Simulation summary

When orthorhombic Mg2CoRuAs2 (space group Ibam) is calculated with r2SCAN, the mean Bader charge (Mg) is 1.61 e, the mean Bader charge (Co) is -0.20 e, the mean Bader charge (Ru) is -0.71 e and the mean Bader charge (As) is -1.15 e. We ran r2SCAN+rVV10 on orthorhombic thallium tetrathiophosphate (Tl3PS4) (space group Pnma) and found that its mean Bader charge (Tl) is 0.63 e, its mean Bader charge (P) is 1.55 e and its mean Bader charge (S) is -0.86 e. We ran r2SCAN on orthorhombic boron (B) (space group Pnnm) and found that its mean Bader charge (B) is 0.00 e. When hexagonal PdAu6In (space group P-6m2) is calculated with r2SCAN, the mean Bader charge (Pd) is 0.06 e, the mean Bader charge (Au) is -0.17 e and the mean Bader charge (In) is 0.97 e. When hexagonal InTi4N3 (space group P63/mmc) is calculated with r2SCAN, the mean Bader charge (In) is -0.83 e, the mean Bader charge (Ti) is 1.61 e and the mean Bader charge (N) is -1.86 e. When orthorhombic NbAuZnGa (space group Pmmm) is calculated with r2SCAN, the mean Bader charge (Nb) is 1.02 e, the mean Bader charge (Au) is -1.06 e, the mean Bader charge (Zn) is 0.13 e and the mean Bader charge (Ga) is -0.09 e. When Na2AgScF6 (space group R3) is calculated with r2SCAN, the mean Bader charge (Na) is 0.91 e, the mean Bader charge (Ag) is 0.79 e, the mean Bader charge (Sc) is 2.23 e and the mean Bader charge (F) is -0.80 e. When triclinic V6WCr2 (space group P-1) is calculated with r2SCAN, the mean Bader charge (V) is 0.31 e, the mean Bader charge (W) is -1.07 e and the mean Bader charge (Cr) is -0.40 e. We ran r2SCAN on LaRh (space group Cmcm) and found that its mean Bader charge (La) is 1.28 e and its mean Bader charge (Rh) is -1.28 e. We ran r2SCAN on rhombohedral SrTi4(AsO4)6 (space group R-3) and found that its mean Bader charge (Sr) is 1.71 e, its mean Bader charge (Ti) is 2.44 e, its mean Bader charge (As) is 2.91 e and its mean Bader charge (O) is -1.21 e. We ran r2SCAN on trigonal TlPd2S3 (space group P-3m1) and found that its mean Bader charge (Tl) is 0.63 e, its mean Bader charge (Pd) is 0.39 e and its mean Bader charge (S) is -0.47 e. We ran r2SCAN on orthorhombic Y3RhPt2In2Sn (space group Amm2) and found that its mean Bader charge (Y) is 1.73 e, its mean Bader charge (Rh) is -1.27 e, its mean Bader charge (Pt) is -1.88 e, its mean Bader charge (In) is -0.03 e and its mean Bader charge (Sn) is -0.10 e.